DFT results

According to r²SCAN, the Σ = 51 (551) STGB (tilt axis [11̄0]) in fcc-Au (remark: not checked against measurements) has a bulk W_sep on the GB planes of 2.09 J/m².
According to r²SCAN, the (552)[11̄0] symmetrical tilt grain boundary in the β phase of tin (remark: not checked against measurements) has a bulk W_sep on the GB planes of 1.09 J/m².